| Compound | Space group | Case | Functional | Remark | Result |
|---|---|---|---|---|---|
| amorphous HfSiO4 | - | one Ar atom | r²SCAN+rVV10 | not checked against measurements; a learned potential made the glass | solution energy at the lowest site (from the free gas, negative if bound, median over 5 cells) -0.25 eV; solution energy at the lowest site with zero-point energy (from the free gas, negative if bound, median over 5 cells) -0.24 eV |
| gas-phase ligand-exchange reaction PtCl2(CO)2 + Al(CH3)3 → Pt(CH3)Cl(CO)2 + Al(CH3)2Cl | - | - | PW6B95-D3(BJ)//ωB97X-D3(BJ) | not checked against measurements | reaction enthalpy at 298 K -107.1 kJ/mol |
| In-substituted rutile TiO2 (12-f.u. supercell, 2 In_Ti, 1 oxygen vacancy) | - | stress-free Pm cell, most stable ordering found, in the frame of the ideal rutile cell with a ≤ b | DFT-LDA | not checked against measurements; the rutile cell can't hold a distortion that may lower it; the cell is polar, so this may be a frozen ferroelectric's response; undoped rutile TiO2 comes out much too soft; includes local shifts around the defects | ionic polarization from formal charges 7.8 μC/cm² |
| beta-Si3N4 | P63/m | Zr on Si's site, charge -1, spin 1/2, about Cs symmetry, nucleus: Si with 4 N at 1.67 to 1.74 Å, 3.25 Å from the atom with the most spin | PBEsol on HSE06 geometries | - | net spin on the atom (in its Voronoi cell) 0.005 electrons |
| amorphous InGaZnO4 (a-InGaZnO4) | - | Zn atom (bonded to 4 O at 1.94 to 2.05 Å), sample 1, generated by quenching, no defect introduced | HSE06 on r²SCAN geometries | such values missed their lab check; a learned potential made the glass | quadrupole coupling C_Q of ⁶⁷Zn -18.1 MHz |
| dissociation of adsorbed Ir(CH2CHCH2)3 into adsorbed Ir(CH2CHCH2)2(CH2CHCH) and H on the Al/Ir-terminated IrAl(110) surface | - | - | RPBE//rev-vdW-DF2 | the barrier may be too low, as DFT didn't follow the whole path; the reactant is unbound in this method, so this means little | activation barrier from the adsorbed reactant 0.32 eV |
| sphalerite-type GaN with B occupying 2.08% of the cation sublattice | - | zero stress, one Ga47BN48 special quasirandom structure (SQS) | DFT (PBEsol) | not checked against measurements | energy relative to the wurtzite phase 10.1 meV per formula unit |
| pristine TiN(100) | - | MoF6 adsorbed on a full inhibitor layer of acetylacetone (enol) (bound by Hacac → C5H7O2* + ½ H2; 3.4 per nm²), 10 Pa gas pressure, 1.78 nm² cell | transition-state theory on r²SCAN+rVV10 | not checked against measurements; each molecule is taken to wait as the bound ion; its electronic state is in doubt; the adsorbed precursor is ionized, so this holds only at about one per cell; with estimated vibrations | log10 of the equilibrium fractional coverage by the intact molecule, ignoring reactions (400 °C) 0.0 |
| a vacancy of O at the 180° domain wall on (100) in polar orthorhombic (Pca21) HfO2 | - | with the tetragonal pattern kept and the polar layers in register, charge 0, defect at (0.25, 0.75, 0.25) of the non-polar parent's cell, 3-fold O site, one defect per 51 Å² of wall | PBEsol on r²SCAN+rVV10 geometries | not checked against measurements | size of its energy difference between the two domains 0.001 eV |
| gaseous PbI2 | - | name: lead diiodide | PBE0-D3(BJ)//ωB97X-D3(BJ) | not checked against measurements | vertical ionization energy 8.76 eV; adiabatic ionization energy (the cation is rearranged) 8.51 eV; adiabatic electron affinity 1.95 eV |
| Br3Mo | P63/mcm | - | r²SCAN+rVV10//rev-vdW-DF2 | not checked against measurements; has imaginary modes; open d shells are described poorly without a U | formation energy (from solid Mo and Br₂ gas) -1.00 eV/atom |
| Si nitride Si-N bond cleavage by OH⁻ (Si(NH2)2(OH)-NHSiH3 cluster, aqueous phase) | - | 1 further explicit water, etchant at 1 mol/L, associative path | PBE0-D3(BJ)/SMD//B3LYP-D4 | this method missed its lab check; the change with temperature is unreliable; with so few waters the separated reactants lie too high, so the etchant seems too reactive; ωB97M-V's Si-N barriers are far below those from measured etch rates | log10 of the Eyring rate per bond in s⁻¹ (80 °C, 1 mol/L of etchant) 4.5 |
| the reaction H2* → 2 H* on Co/Si-terminated CoSi(100) | - | - | RPBE//rev-vdW-DF2 | not checked against measurements | reaction energy (each species adsorbed separately) 0.21 eV |
| gas-phase reaction ZrMe4 + NH3 → ZrMe3(NH2) + CH4 | - | - | ωB97M(2)//PBE0-D3(BJ) | not checked against measurements | reaction enthalpy at 298 K -118.1 kJ/mol |
| rutile TiO2 | P42/mnm | Zn on Ti's site, charge 0, atom: O with 1 O at 1.48 Å and 2 Ti at 1.98 to 2.13 Å, 2.9 Å from the defect | DFT (r2SCAN) | - | Bader charge of O (ground state) -0.63 e; change in the Bader charge of O (from the perfect crystal) 0.54 e |
| AlN (wurtzite), Sc content 8.33% of cation sites | - | (0001) film, 0% biaxial strain, one Al44Sc4N48 SQS | r²SCAN+rVV10 | this method missed its lab check | optical permittivity perpendicular to c 4.39; optical permittivity along c 4.60 |
| substrate-free ZrO2 film with a thickness of 8 cation layers, cut parallel to the (101) plane of the polar Pca21 crystal | - | P ∥ c, 1 H2O(ads) per face, 37 Å² cell | r²SCAN+rVV10 | not checked against measurements; includes the effect of the field from its faces' net charge; it may have no barrier to the lower form; only metastable | excess stress per face along the cell's 5.06 Å edge (positive if tensile) -2.56 N/m; excess stress per face perpendicular to the cell's 5.06 Å edge (positive if tensile) 0.70 N/m; magnitude of the shear excess stress per face along the cell's 5.06 Å edge 0.28 N/m |
| Al vacancy on Al-terminated D513 Ni2Al3(10-10) | - | ideal bulk truncation, energetically most favorable termination | RPBE | the same calculation in r2SCAN missed its lab check on pure metals' adatoms | migration barrier (along [010]) 1.29 eV; activation energy of diffusion, formation plus migration (along [010], stoichiometric crystal at 300 °C) 1.91 eV; migration barrier (across [010]) 1.82 eV; activation energy of diffusion, formation plus migration (across [010], stoichiometric crystal at 300 °C) 2.44 eV |
| alpha-quartz O2Si | P3221 | Sn at the Si position neighboring an O vacancy, charge -1, spin 1/2, about C1 symmetry, nucleus: O with 1 Si at 1.57 Å and 1 Sn at 2.04 Å, 2.04 Å from the atom with the most spin | r²SCAN on HSE06 geometries | - | quadrupole coupling eQVzz/h of ¹⁷O -3.90 MHz; net spin on the atom (in its Voronoi cell) 0.100 electrons |
| bare W(110) | - | reaction SiH2(NEt2)2 → SiH(NEt2)2* + H* (SiH2(NEt2)2 = bis(diethylamino)silane) at a full inhibitor layer of aniline (bound by aniline → C6H6N* + ½ H2; 2.0 per nm²), 1.48 nm² cell, gas at 10 Pa | transition-state theory on r²SCAN+rVV10 | not checked against measurements; from a constrained structure, not a true saddle; with estimated vibrations | log10 of the reverse rate constant in s⁻¹ (250 °C) 10.4; log10 of the reaction probability per collision (250 °C) 0.0 |
| amorphous phase of In-Ga-Zn-O with 4:1:1 cation stoichiometry | - | O atom (bonded to 3 In and 1 Zn at 2.05 to 2.24 Å), sample 2, generated by quenching, no defect introduced | HSE06 on r²SCAN geometries | such values missed their lab check; a learned potential made the glass | quadrupole coupling C_Q of ¹⁷O 1.96 MHz |
| gaseous RuCl3 | - | at 10 Pa with 100 Pa N2 as the bath gas | unimolecular rate theory on ωB97M(2)//PBE0-D3(BJ) | the same calculation in ωB97M-V missed its lab check on main-group rates; spin-orbit coupling is treated only roughly | log10 of an upper bound on the total one-step unimolecular decomposition rate in s⁻¹ (100 °C) -19.9; log10 of an upper bound on the total one-step unimolecular decomposition rate in s⁻¹ (200 °C) -13.2; log10 of an upper bound on the total one-step unimolecular decomposition rate in s⁻¹ (300 °C) -9.0; log10 of an upper bound on the total one-step unimolecular decomposition rate in s⁻¹ (400 °C) -6.0; temperature at which an upper bound on the total one-step unimolecular decomposition rate reaches 0.01 s⁻¹ 620 °C |
| gaseous Ir(Me-amd)(CO)2⁺ | - | doublet, cation of: dicarbonyl(N,N'-dimethylacetamidinato)iridium | ωB97X-D3(BJ) | - | Hirshfeld charge on the Ir atom 0.16 e; Hirshfeld charge on the N,N'-dimethylacetamidinato ligand 0.58 e; Hirshfeld charge on each carbonyl ligand 0.13 e; Hirshfeld spin population on the Ir atom 0.32; Hirshfeld spin population on the N,N'-dimethylacetamidinato ligand 0.64; Hirshfeld spin population on each carbonyl ligand 0.02 |
| HfO2 in the antipolar Pbca structure with a cation-site Ge doping level of 25% | - | zero stress, one Hf24Ge8O64 special quasirandom structure (SQS) | r²SCAN+rVV10 | not checked against measurements | shortest edge of the pseudocubic cell 4.991 Å; middle edge of the pseudocubic cell 5.031 Å; longest edge of the pseudocubic cell 5.111 Å |
| reaction TiBr* + H* → Ti* + HBr* on Si-terminated C54-TiSi2(111) | - | - | RPBE//rev-vdW-DF2 | this method puts whole depositions too far uphill | reaction energy (each species adsorbed separately) 2.12 eV |
| clean (111) surface of iridium | - | Si atom (bonded to 3 C and Cl) of intact adsorbed SiMe3Cl, coverage 0.98 × 10¹⁴ cm⁻² | r²SCAN on r²SCAN+rVV10 geometries | at best metastable, as a reacted form is lower | Bader charge of Si (ground state) 2.78 e; Bader charge of Si (with the core hole, counting its charge) 1.84 e; adsorbate's gain of Bader electrons with the core hole (which overstates the charge transfer) 0.44 |
| amorphous phase of In-Ga-Zn-O with 5:1:3 cation stoichiometry | - | In atom (neighbours O at 2.11, 2.18, 2.18, 2.27 and 2.38 Å; H at 1.76 Å; nearest metal Zn at 2.98 Å; 1.76 Å from the defect) at interstitial H (charge -1; as H on metal; nearest metals In at 1.8 Å, Ga at 2.0 Å, Ga at 2.6 Å, Zn at 2.8 Å and In at 3.4 Å) | DFT (r2SCAN) | not checked against measurements; a learned potential made the glass; usually not the lowest form at this charge; without the cell's charged background, about 0.2 eV higher per unit of positive charge; with the core hole its sign may differ | initial-state In 1s binding-energy shift (relative to its element's mean in the defect-free film) -0.15 eV; initial-state In 1s binding-energy shift (relative to the same atom without the defect) -0.08 eV |
| non-crystalline Si4O5N2 | - | reaction Si-O + NH3 → Si-NH2 + H-O of one molecule with one Si-O bond, attack at Si bearing 3 O and 1 N, leaving O 2-fold coordinated by Si with a 91° bond angle, one 1.67 Å bond chosen for low TS and product energies | r²SCAN on r²SCAN+rVV10 geometries | barely checked against measurements; a learned potential made the glass; probably about 0.2 eV too low, to judge by coupled cluster on molecules; the highest of 2 saddles | transition-state energy (relative to the free gas and the empty glass) 0.61 eV |
| dissociative (e,2e) ionization of gas-phase Rh(C2H4)(CO) to C2H4⁺ and neutral Rh(CO) | - | - | CCSD(T)//ωB97X-D3(BJ) | not checked against measurements | thermochemical threshold energy at 0 K 11.82 eV |
| an isolated pair of neutral Ru and Rh atoms | - | lowest electronic state found, spin-unrestricted | scalar-relativistic CCSD(T) | unlike r2SCAN's | net number of unpaired spins (0.6 Å apart) 3; net number of unpaired spins (0.8 Å apart) 5 |
| acac ligand loss from AlH2(acac)* to give AlH2* and acac* on Al3Sc(111) with Al/Sc termination | - | acac: acetylacetonate | harmonic transition-state theory on r²SCAN+rVV10//rev-vdW-DF2 | the same calculation in rev-vdW-DF2 missed its lab check on barriers | log10 of the forward rate constant in s⁻¹ (200 °C) 9.8; log10 of the forward rate constant in s⁻¹ (300 °C) 10.4; log10 of the forward rate constant in s⁻¹ (400 °C) 10.8; log10 of the backward rate constant in s⁻¹ (300 °C, per site at unit coverages) 9.1; log10 of the reaction probability per collision from the gas (300 °C) 0.0 |
| an intermediate of the gas-phase ligand exchange HfCl4 + AlI3 → HfCl3I + AlClI2 | - | singlet, with both the old and the new bonds | PW6B95-D3(BJ)//ωB97X-D3(BJ) | not checked against measurements | enthalpy at 298 K relative to the separated reactants -75.7 kJ/mol |